Calculated properties

r2SCAN gives TlHgInBrCl5 in P1 a hole effective mass (harmonic mean over directions) of 0.955 mₑ, a modulus of rigidity (Hill average) of 4.83 GPa, a VRH-averaged elastic modulus E of 13.26 GPa, an alloy formation enthalpy from the P312 parent compounds TlHgInCl<sub>6</sub> and TlHgInBr<sub>6</sub> of -1.559 meV per atom, a ν (Hill average) of 0.372 and a v<sub>L</sub> (polycrystal) of 2.279 km/s.

rev-vdW-DF2 predicts that a two-dimensional structure of SnSSe in P6<sub>3</sub>mc (2 ML) has a hole effective mass (harmonic mean over directions) of 0.383 mₑ.

r2SCAN predicts that HfTlS<sub>2</sub>Cl in P2<sub>1</sub>/m (remark: doubtful) has a hole effective mass (harmonic mean over directions) of 1.132 mₑ.

r2SCAN+rVV10 gives Sn<sub>3</sub>SSe<sub>5</sub> in P31m a hole effective mass (harmonic mean over directions) of 1.154 mₑ.